| compound | case | method | remark | result |
|---|---|---|---|---|
| a free-standing (111) film of 5 cation layers cut from monoclinic (P21/c) Hf0.5Zr0.5O2 | Hf and Zr in alternate planes, with 5 H2O taken up on each face per 49 Å² cell | r²SCAN+rVV10 | not checked against measurements; some molecules are loosely bound and turn easily; sensitive to the arrangement of H | avg. bond length of OH bound to 2 cations (higher-E_vac face) 2.14 angstrom; average partial charge (Bader) on OH attached to 2 cations on the face where the vacuum level is higher -0.69 e; mean Bader charge of H2O bound to no cations (at the face with the higher vacuum level) -0.02 e; average cation–H2O bond length for H2O coordinated to 1 cation on the higher-vacuum-level face 2.36 angstrom; avg. Bader charge of 1-fold cation-coordinated H2O on the slab face with higher E_vac 0.00 e |
| a free-standing (-111) film of 5 cation layers cut from monoclinic (P21/c) HfO2 | with 4 H2O taken up on each face per 44 Å² cell | r²SCAN+rVV10 | not checked against measurements; some molecules are loosely bound and turn easily; sensitive to the arrangement of H | avg. bond length of OH bound to 2 cations (higher-E_vac face) 2.16 angstrom; average partial charge (Bader) on OH attached to 2 cations on the face where the vacuum level is higher -0.69 e; mean Bader charge of H2O bound to no cations (at the face with the higher vacuum level) -0.01 e; average cation–H2O bond length for H2O coordinated to 1 cation on the higher-vacuum-level face 2.31 angstrom; avg. Bader charge of 1-fold cation-coordinated H2O on the slab face with higher E_vac 0.01 e |
| a free-standing (201) film of 8 cation layers cut from antipolar orthorhombic (Pbca) ZrO2 | indexed on a 10.1 × 5.3 × 5.1 Å cell, with 3 H2O taken up on each face per 75 Å² cell | r²SCAN+rVV10 | not checked against measurements | avg. M–OH bond length (surface OH, bound to 2 cations) 2.20 angstrom; average Bader charge on surface OH groups coordinated to 2 metal atoms -0.71 e; mean cation–H2O bond distance for 1-fold coordinated H2O at the surface 2.20 angstrom; net Bader charge averaged over surface H2O units each bonded to 1 metal ion 0.01 e |